Computed values

## FeSO4 (Pnma)
r2SCAN+U results
mean Bader charge (Fe): 1.58 e
mean Bader charge (S): 4.11 e
mean Bader charge (O): -1.42 e

## MnFeI₄ (manganese iron iodide) (P-42c)
r2SCAN+U+rVV10 results
mean Bader charge (Mn): 1.16 e
mean Bader charge (Fe): 1.03 e
mean Bader charge (I): -0.55 e

## MgIn₅Sn intermetallic (P4/mmm)
DFT-r2SCAN results
mean Bader charge (Mg): 1.42 e
mean Bader charge (In): -0.26 e
mean Bader charge (Sn): -0.12 e

## Ir₃Si₄ (iridium silicide) (Pnma)
DFT-r2SCAN results
mean Bader charge (Ir): -1.76 e
mean Bader charge (Si): 1.32 e

## PbBeF4 (Pnma)
r2SCAN+rVV10 results
mean Bader charge (Pb): 1.66 e
mean Bader charge (Be): 1.78 e
mean Bader charge (F): -0.86 e

## magnesium sulfide (MgS) (P4₂/mnm)
DFT-r2SCAN results
mean Bader charge (Mg): 1.68 e
mean Bader charge (S): -1.68 e

## Li₄V₂F₉ (lithium vanadium fluoride) (P-3c1)
r2SCAN+U results
mean Bader charge (Li): 0.92 e
mean Bader charge (V): 1.86 e
mean Bader charge (F): -0.82 e

## BaAlH5 (Pna21)
DFT-r2SCAN results
mean Bader charge (Ba): 1.51 e
mean Bader charge (Al): 2.34 e
mean Bader charge (H): -0.77 e

## CsLiCeS3 (P21/m)
r2SCAN+rVV10 results
mean Bader charge (Cs): 0.82 e
mean Bader charge (Li): 0.87 e
mean Bader charge (Ce): 1.96 e
mean Bader charge (S): -1.22 e

## Al₂PuAmO₆ (aluminum plutonium americium oxide) (I-42m)
r2SCAN+U results
mean Bader charge (Al): 2.60 e
mean Bader charge (Pu): 2.14 e
mean Bader charge (Am): 2.05 e
mean Bader charge (O): -1.56 e

## La4SeS5 (Immm)
r2SCAN+rVV10 results
mean Bader charge (La): 1.92 e
mean Bader charge (Se): -1.27 e
mean Bader charge (S): -1.28 e

## Mn₂FeRh₃ intermetallic (P4/mmm)
DFT-r2SCAN results
mean Bader charge (Mn): 0.81 e
mean Bader charge (Fe): 0.71 e
mean Bader charge (Rh): -0.77 e

## Sr₂NiAuIn₄ intermetallic (Amm2)
DFT-r2SCAN results
mean Bader charge (Sr): 1.36 e
mean Bader charge (Ni): -0.72 e
mean Bader charge (Au): -1.30 e
mean Bader charge (In): -0.17 e

## C₂H₄AlCl₄Cu (Pna2₁)
r2SCAN+rVV10 results
mean Bader charge (Cu): 0.68 e
mean Bader charge (Al): 2.46 e
mean Bader charge (C): -0.17 e
mean Bader charge (H): 0.09 e
mean Bader charge (Cl): -0.79 e

## IrTe₈I₅ (P-1)
r2SCAN+rVV10 results
mean Bader charge (Ir): -0.37 e
mean Bader charge (Te): 0.25 e
mean Bader charge (I): -0.33 e

## YZnSn2 (P4/nmm)
DFT-r2SCAN results
mean Bader charge (Y): 1.55 e
mean Bader charge (Zn): -0.19 e
mean Bader charge (Sn): -0.68 e